{"compound": "bare RuAl(110)", "system": "ordered monolayer of the thiol C12H10S (R-SH → RS* + ½ H2, R = biphenyl-4-yl), 3.99 molecules per nm², 2 per cell", "method": "rev-vdW-DF2", "remark": "r2SCAN+rVV10's magnetism here may be an artefact", "⟨N_bonds⟩ (molecule–surface) [per molecule]": 2.5, "average length of the bonds between the molecule's sulfur and surface ruthenium [Å]": 2.31, "S–Al adsorption bond length (S of the molecule, Al of the surface) [Å]": 2.70}